Crystal  Case  Method  Remark  Result
oxygen vacancy in amorphous Ga–Zn–O (Ga:Zn = 5:1)  EF at the CBM, referenced to ½O2  DFT-r2SCAN  a learned potential made the glass; not checked against measurements  standard deviation over sites of the formation energy (charge +2) 0.53 eV
amorphous tin zinc oxide (Sn:Zn = 2:1 in atomic ratio) with interstitial hydrogen  EF at the CBM, referenced to ½H2  DFT-HSE06  a learned potential made the glass; not checked against measurements; some of its traps are shallow in r2SCAN, and may ionise in a larger cell  standard deviation over sites of the formation energy (charge -1) 0.59 eV
O-site F in amorphous In-Zn mixed oxide ([In]:[Zn] = 1:2)  Fermi energy set to the CBM, with respect to ½F2 and ½O2  HSE06 (relaxed in HSE06)  a learned potential made the glass; not checked against measurements; some sites trap no further electrons  standard deviation over sites of the formation energy (charge +1) 0.33 eV
an O vacancy in amorphous In-Ga-Mg oxide (In:Ga:Mg = 1:1:1)  Fermi level at the conduction band minimum, against ½O2  DFT-r2SCAN  a learned potential made the glass; not checked against measurements; at some sites another trap is over 1 eV lower  standard deviation over sites of the formation energy (charge 0) 0.46 eV
interstitial Cl in a-InGaZnO4 at a reduced density of 5.24 g/cm³  EF at the CBM, referenced to ½Cl2  DFT-HSE06  a learned potential made the glass; not checked against measurements  standard deviation over sites of the formation energy (charge -1) 0.22 eV